Calculated properties

Q: What does revTPSS give for B substituting for N (site 4 of 8) in Ti2Mo5CrN8 (P3m1) (12.5% B)?
A: The D(E) averaged from about 0.4 eV below to about 0.4 eV above EF is 0.435 states/eV per atom, the net spin magnetic moment per cell is 0.003 μ_B and the largest local magnetic moment (spin contribution) is 0.002 μ_B.

Q: What does r²SCAN+rVV10 give for Ba2TiRuO6 (I4/mmm)?
A: The D(E) averaged from about 0.4 eV below to about 0.4 eV above EF is 0.224 states/eV per atom, the spin polarization around the Fermi energy is -98.04 % and the largest local magnetic moment (spin contribution) is 1.248 μ_B.

Task: estimate the r²SCAN result for neutral B in an interstitial position in Zr5Rh2Pt (Fmmm) (32-atom host supercell).
Answer: D(E) averaged from about 0.4 eV below to about 0.4 eV above EF 1.006 states/eV per atom

Q: What does TM give for a Hf substitutional in alpha-Co (P63/mmc) (site fraction 1/36)?
A: The D(E) averaged from about 0.4 eV below to about 0.4 eV above EF is 0.944 states/eV per atom, the spin polarization around the Fermi energy is -63.78 % and the largest local magnetic moment (spin contribution) is 1.713 μ_B.

Task: estimate the HSE06 result for a neutral C antisite on the S site (next to 6 Ti) in ZrTi3C2S2 (P3m1) (32-atom host supercell).
Answer: D(E) averaged from about 0.4 eV below to about 0.4 eV above EF 0.235 states/eV per atom

Q: What does GGA-PBEsol give for Mn substituting for Co in CoNiAs (F-43m) (1 in 8)?
A: The D(E) averaged from about 0.4 eV below to about 0.4 eV above EF is 0.642 states/eV per atom.

Q: What does GGA-PBEsol give for a neutral Ir vacancy in Hf2TaIr (P4/mmm) (32-atom cell)?
A: The D(E) averaged from about 0.4 eV below to about 0.4 eV above EF is 0.876 states/eV per atom.

Task: estimate the r²SCAN result for Ti6C3N2 (C2/m).
Answer: D(E) averaged from about 0.4 eV below to about 0.4 eV above EF 0.342 states/eV per atom

Q: What does HISS give for a Cd atom occupying a Pd lattice site (site 4 of 5) in Mg3Pd12Ga (P4/mmm) (site fraction 1/24)?
A: The D(E) averaged from about 0.4 eV below to about 0.4 eV above EF is 0.351 states/eV per atom.

Task: estimate the GGA-PBEsol result for a neutral Nb antisite on the Ti site (next to 6 Al, 2 Nb and 6 Ti) in Ti3Nb2Al2 (R-3m) (28-atom host supercell).
Answer: D(E) averaged from about 0.4 eV below to about 0.4 eV above EF 1.061 states/eV per atom

Task: estimate the r²SCAN-L result for MgIrCuAl (F-43m) (remark: doubtful).
Answer: D(E) averaged from about 0.4 eV below to about 0.4 eV above EF 0.375 states/eV per atom

Q: What does r²SCAN+D3(BJ)-ATM give for a Ge atom occupying an Au lattice site in blue gold (AuIn2) (site fraction 1/8)?
A: The D(E) averaged from about 0.4 eV below to about 0.4 eV above EF is 0.325 states/eV per atom.

Q: What does r²SCAN give for the neutral In self-interstitial in InMnTiS3 (Cmcm) (36-atom host supercell) (remark: not the ground state; doubtful)?
A: The D(E) averaged from about 0.4 eV below to about 0.4 eV above EF is 0.400 states/eV per atom, the spin polarization around the Fermi energy is -30.32 %, the net spin magnetic moment per cell is 15.2 μ_B and the largest local magnetic moment (spin contribution) is 3.481 μ_B.

Task: estimate the GGA-PBEsol result for a neutral vacancy on the P sublattice (site 3 of 4) in Ta3NbP4 (Pmm2) (32-atom host supercell).
Answer: D(E) averaged from about 0.4 eV below to about 0.4 eV above EF 0.298 states/eV per atom

Task: estimate the r²SCAN result for a neutral vacancy on the Ta sublattice (site 1 of 2) in ZrTa4C5 (I4/mmm) (50-atom host supercell).
Answer: D(E) averaged from about 0.4 eV below to about 0.4 eV above EF 0.256 states/eV per atom

Q: What does GGA-PBEsol give for a Ni atom occupying a Pt lattice site (site 2 of 3) in Ti4CoPt3Si4 (Pm) (site fraction 1/6)?
A: The D(E) averaged from about 0.4 eV below to about 0.4 eV above EF is 0.586 states/eV per atom.